Relaxed structures from a DFT study of Pt on Sb's site in BiSbTe3 (P2/m)

They can include metastable forms and reference structures, such as a clean host or a free molecule. Learned potentials proposed many of the starting structures, and made any amorphous part.

A periodic cell (Bi10PtSb9Te30, net moment 1 μB), relaxed in DD-RSH-CAM:
50
Lattice="-7.5259 8.6777 0.0044 5.0161 4.3389 10.3884 2.5098 8.6777 -10.3928" pbc="T T T"
Te -5.02 17.335 -10.363
Sb 1.283 10.863 -8.449
Bi -2.546 13.065 -8.359
Te 0.134 13.059 -6.75
Te 0.087 8.678 -6.72
Te 3.707 10.855 -6.648
Te -3.851 15.215 -6.624
Te -1.232 15.178 -3.755
Te -1.166 6.523 -3.744
Te -5.095 13.049 -3.708
Te -1.044 10.852 -3.565
Te 2.268 8.962 -3.384
Te 2.26 12.723 -3.382
Bi -2.513 8.679 -2.067
Sb -6.271 10.861 -2.047
Bi -2.503 12.989 -2.033
Bi 5.012 12.991 -2.005
Sb 1.22 15.112 -1.989
Bi -2.513 17.339 -2.002
Sb 1.256 6.564 -1.946
Pt 1.221 10.844 -1.755
Te 0.14 8.901 -0.182
Te 0.147 12.773 -0.2
Te 0.002 4.329 0
Te -3.751 6.506 0.004
Te -3.764 10.837 -0.001
Te 3.686 10.847 -0.013
Te 3.753 15.199 -0.004
Te 0.008 17.35 0.02
Te -3.743 15.19 0.054
Sb 6.233 10.891 1.917
Bi 2.5 4.344 2.017
Sb -1.238 6.499 2.018
Bi 2.506 8.665 2.05
Sb -1.224 10.849 2.001
Bi 2.521 13.033 2.035
Bi -5.035 8.687 2.054
Sb -1.224 15.229 2.123
Te 5.126 8.64 3.715
Te -2.395 8.653 3.684
Te -2.407 12.991 3.701
Te 1.2 6.479 3.767
Te 1.219 10.852 3.757
Te 1.257 15.205 3.802
Te 3.78 6.487 6.622
Te -0.081 8.671 6.688
Te -3.73 10.828 6.665
Te -0.102 13.033 6.673
Bi 2.515 8.67 8.346
Sb -1.261 10.797 8.382

A periodic cell (Bi10PtSb9Te30, charge -1), relaxed in DD-RSH-CAM:
50
Lattice="-7.5259 8.6777 0.0044 5.0161 4.3389 10.3884 2.5098 8.6777 -10.3928" pbc="T T T"
Te -5.001 17.358 -10.358
Sb 1.289 10.852 -8.45
Bi -2.552 13.106 -8.304
Te 0.102 8.677 -6.69
Te 0.158 13.067 -6.744
Te 3.716 10.857 -6.639
Te -3.716 15.234 -6.521
Te -1.406 10.826 -3.932
Te -1.156 6.524 -3.75
Te -1.211 15.184 -3.754
Te -5.12 13.085 -3.704
Te 2.255 8.994 -3.343
Te 2.243 12.695 -3.339
Bi -2.495 8.722 -2.158
Bi -2.5 12.902 -2.122
Sb -6.29 10.861 -2.028
Bi 4.987 12.999 -1.983
Sb 1.207 15.086 -1.964
Bi -2.515 17.324 -1.996
Sb 1.276 6.585 -1.926
Pt 1.266 10.848 -1.707
Te 0.144 8.943 -0.208
Te 0.164 12.76 -0.221
Te 0.001 4.318 0
Te -3.758 6.512 0.01
Te -3.751 10.84 -0.016
Te -3.752 15.173 0.038
Te 3.765 15.203 0.009
Te 3.866 10.86 0.128
Te 0.01 17.336 0.056
Sb 6.221 10.882 1.911
Bi 2.526 4.331 2.012
Sb -1.241 6.493 2.011
Bi 2.503 8.642 2.022
Sb -1.219 10.846 1.985
Bi -5.043 8.666 2.082
Bi 2.523 13.052 2.061
Sb -1.203 15.239 2.099
Te 5.124 8.635 3.695
Te -2.362 8.663 3.666
Te 1.227 10.848 3.743
Te -2.403 12.983 3.691
Te 1.213 6.478 3.755
Te 1.219 15.211 3.841
Te 3.762 6.487 6.641
Te -0.075 8.688 6.699
Te -3.751 10.824 6.676
Te -0.155 12.997 6.689
Bi 2.508 8.686 8.365
Sb -1.264 10.791 8.375
